DFT results

According to HSE06, Mn2PdS4 (Fd-3m) has a calculated gap of one spin of 1.38 eV.

According to r2SCAN, Au$_6$CuMg (P4/mmm) has a states at the Fermi level per eV per atom of its element (Cu 3d) of 0.071 and a states at the Fermi level per eV per atom of its element (Au 5d) of 0.097.

At the r2SCAN level, PtIr$_2$V (Ama2) shows an interband ε2 (0.5 eV) of 81, an interband ε2 (0.75 eV) of 69, an interband ε2 (1 eV) of 48, an interband ε2 (1.25 eV) of 41, an interband ε2 (1.5 eV) of 43 and an interband ε2 (2 eV) of 52.

At the r2SCAN level, CrCu$_3$Te$_2$S$_2$ (Cmm2) shows a calculated band gap with spin-orbit coupling of 0.00 eV.

According to r2SCAN, TiNbSnB (P-6m2) has an electrons per atom (filled shells, Sn 5p) of 2.7, a band centre from the Fermi level (filled shells, Sn 5p) of -3.30 eV, an electrons per atom (filled shells, B 2p) of 2.5 and a band centre from the Fermi level (filled shells, B 2p) of -2.65 eV.

According to r2SCAN, RuPd3In4 (P4/mmm) has an interband ε2 (3 eV) of 7.9 and an interband ε2 (5 eV) of 8.3.

At the r2SCAN shifted to the HSE06 gap with spin–orbit coupling level, AsI$_3$ (R$\bar{3}$) shows a refractive index at 589 nm (across c) of 3.39 and a refractive index at 589 nm (along c) of 3.13. Experiment gives it a refractive index of 2.59 (hexagonal, at 589 nm, in the basal plane, approximate) and a refractive index of 2.23 (hexagonal, at 589 nm, along c, approximate).

According to r2SCAN, Ir$_2$TaZr (Pmma) has a nearest neighbours (Ta–Ir) of 2.74 Å and a nearest neighbours (Zr–Ir) of 2.81 Å.

According to r2SCAN+U, TiSc$_2$CoO$_6$ (R3) has a shear modulus of 75.5 GPa, a Young's modulus of 199 GPa, a Poisson ratio of 0.32, a density of 4.41 g/cm³, a hydrostatic bulk modulus of 178 GPa and a universal anisotropy index of 0.24.

At the r2SCAN level, SnAu$_2$Cu$_2$ (P4/mbm) shows an electrons per atom (filled shells, Sn 5p) of 2.9 and a band centre from the Fermi level (filled shells, Sn 5p) of -3.96 eV.

According to r2SCAN, SnInY (P3m1) has a mean Bader basin volume (Y) of 18.5 Å³, a mean Bader basin volume (In) of 29.5 Å³ and a mean Bader basin volume (Sn) of 34.3 Å³.

According to r2SCAN, MnTiSi (Pnma) has a field gradient Vzz (Ti) of -1.01 ×10²¹ V/m², a field gradient's asymmetry (Ti) of 0.80, a quadrupole coupling size (Ti) of 6.01 MHz, a highest NQR line (Ti) of 1.20 MHz, a field gradient Vzz (Mn) of 1.78 ×10²¹ V/m² and a field gradient's asymmetry (Mn) of 0.73.

According to r2SCAN, GaZn$_3$Cu$_6$ (P2$_1$/m) has a field gradient Vzz (Ga) of 0.66 ×10²¹ V/m², a field gradient's asymmetry (Ga) of 0.43, a quadrupole coupling size (Ga) of 2.72 MHz and a highest NQR line (Ga) of 1.40 MHz.

According to r2SCAN, Sr$_6$ScGaB$_6$O$_{18}$ (R$\bar{3}$) has an electron mass (in the ab plane) of 37 m_e.

At the r2SCAN level, NiNb$_3$C (Cmcm) shows an elastic constant (C44) of 99.8 GPa, an elastic constant (C55) of 111 GPa and an elastic constant (C66) of 90.6 GPa.

At the r2SCAN level, SrLaPt2P2 (P63/mmc) shows a nearest neighbours (Pt–P) of 2.41 Å, a nearest neighbours (La–P) of 3.16 Å and a nearest neighbours (Sr–Pt) of 3.26 Å.

According to r2SCAN+U+rVV10, VCs$_2$I$_2$Br$_4$ (I4/mmm) has a field gradient Vzz (Br) of 24.5 ×10²¹ V/m², a field gradient's asymmetry (Br) of 0.15, a quadrupole coupling size (Br) of 183 MHz and a highest NQR line (Br) of 91.7 MHz.

According to r2SCAN, Zr$_3$Sc (Pmm2) has a resistivity times mean free path along worst axis of 38.4 ×10⁻¹⁶ Ω m².

According to r2SCAN+U, VMnK$_2$F$_6$ (Fm$\bar{3}$m) has a nearest neighbours (V–F) of 2.07 Å, a nearest neighbours (Mn–F) of 2.09 Å and a nearest neighbours (K–F) of 2.94 Å.

According to r2SCAN+rVV10 shifted to the HSE06 gap, HgCuSCl (Pmma) has a calculated onset above band gap of 0.22 eV, an onset of direct absorption at 10 per μm of 3.01 eV, a direct absorption at 589 nm of 0.00 per μm and an efficiency of an ideal solar cell 0.5 μm thick by direct absorption of 15.4 %.

According to r2SCAN, SnAuNb$_4$C$_2$ (P$\bar{6}$m2) has an absorption of a small sphere in water (400 to 700 nm) of 14 μm²/μm³ and an absorption of a small sphere in water (700 to 1350 nm) of 3.9 μm²/μm³.

At the HSE06 level, K2TlUSe4 (P2/m) shows a calculated least direct gap of 1.27 eV.

According to r2SCAN, ScMg2Au3 (P-3m1) has a unscreened plasma energy of free electrons of 5.61 eV, a least unscreened plasma energy over polarisations of 5.56 eV, a lowest plasmon of 10.89 eV, a plasmonic quality −ε1/ε2 at 633 nm of 1.3, a sunlight absorbed by an opaque piece of 24 % and a daylight through a 10 nm film of 37 %.

At the r2SCAN level, Cu2AgAu2 (P4/mbm) shows a volume of 15.6 Å³ per atom.

At the r2SCAN level, GaNi$_5$Se$_8$ (F$\bar{4}$3m) shows a volume of 18.8 Å³ per atom.

At the r2SCAN level, ZnFe$_8$Zr$_3$ (R3m) shows a formation energy of -0.13 eV per atom.

At the r2SCAN+U+rVV10 level, MnCaI$_4$ (C2/m) shows a hole mass (along b) of 0.41 m_e and a hole mass (at 29° from [101]) of 2.5 m_e.

At the HSE06 level, C18H14ClN3O3 (P-1) shows a calculated least direct gap of 4.18 eV and a calculated band gap with spin-orbit coupling of 4.18 eV.

According to r2SCAN, α-ZnP$_2$O$_6$ (C2/c) has a field gradient Vzz (Zn) of -2.47 ×10²¹ V/m², a field gradient's asymmetry (Zn) of 0.02, a quadrupole coupling size (Zn) of 7.29 MHz, a highest NQR line (Zn) of 2.19 MHz, a field gradient Vzz (P) of -7.43 ×10²¹ V/m² and a field gradient's asymmetry (P) of 0.30.

At the r2SCAN level, ZnTi$_2$ZrN (P4/mmm) shows a magnetisation of 0.16 T and a spin polarisation at Fermi level of -1 %.

At the r2SCAN+rVV10 level, C16H10ClNO2 (P-1) shows a nearest neighbours (H–N) of 1.03 Å, a nearest neighbours (C–H) of 1.08 Å, a nearest neighbours (C–O) of 1.22 Å, a nearest neighbours (C–C) of 1.34 Å and a nearest neighbours (C–Cl) of 1.73 Å.

According to HSE06, U$_2$YK$_3$O$_9$ (P$\bar{3}$m1) has a calculated band gap of 3.82 eV.